formula, symmetry, theory, remark, excess enthalpy over a mechanical mixture of Cmmm SrMg₂AsP and Cmmm CaMg₂AsP [meV atom⁻¹]
ordered Sr₀.₅Ca₀.₅Mg₂AsP, "Cmmm, #65", DFT-LDA, doubtful: it includes the strain energy of another functional's geometry, 1.569